Q: What does r²SCAN+rVV10 give for Ca2 S3 Sb2 Te2 (P-3m1)?
A: The total magnetic moment per atom is 0.00 μ_B/atom.

Q: What does r²SCAN+U give for Cu2 O7 Y4 (C2/m)?
A: The total magnetic moment per atom is 0.00 μ_B/atom.

Task: estimate the hybrid DFT (HSE06) result for Ga1 In4 P5 (Cmc2_1).
Answer: total magnetic moment per atom 0.00 μ_B/atom

Q: What does DFT (r2SCAN) give for Cs2 H3 Rb1 (P-3m1)?
A: The total magnetic moment per atom is 0.00 μ_B/atom.

Q: What does DFT (r2SCAN) give for O8 Sn2 Ti3 (R-3m)?
A: The total magnetic moment per atom is 0.00 μ_B/atom.

Q: What does r²SCAN+U give for normal spinel manganese gallate?
A: The total magnetic moment per atom is 0.00 μ_B/atom.

Task: estimate the r²SCAN+rVV10 result for Sr3YBi3 (P213).
Answer: total magnetic moment per atom 0.00 μ_B/atom

Task: estimate the DFT (r2SCAN) result for Cr1 Ni1 S4 Ti1 (Imma).
Answer: total magnetic moment per atom 0.28 μ_B/atom

Task: estimate the r²SCAN+U result for Cu1 Nd1 O3 (Pnma) (remark: 4f moments left out).
Answer: total magnetic moment per atom 0.00 μ_B/atom

Q: What does vdW-DF3-opt2 give for C2 S2 Ta3 (R-3m)?
A: The total magnetic moment per atom is 0.00 μ_B/atom.

Q: What does r²SCAN+rVV10 give for Li3 Se4 (P1)?
A: The total magnetic moment per atom is 0.00 μ_B/atom.

Task: estimate the DFT (r2SCAN) result for zinc-blende magnesium telluride.
Answer: total magnetic moment per atom 0.00 μ_B/atom

Task: estimate the r²SCAN+rVV10 result for Cs1 In1 Sb4 (C2).
Answer: total magnetic moment per atom 0.00 μ_B/atom

Task: estimate the r²SCAN+U result for ferric arsenate (Cmmm).
Answer: total magnetic moment per atom 0.00 μ_B/atom

Q: What does DFT (r2SCAN) give for Al4 Ru2 Si1 (Pnma)?
A: The total magnetic moment per atom is 0.00 μ_B/atom.

Q: What does DFT (r2SCAN) give for Al6 Br1 F1 Na4 O24 Si6 Tl4 (P23)?
A: The total magnetic moment per atom is 0.00 μ_B/atom.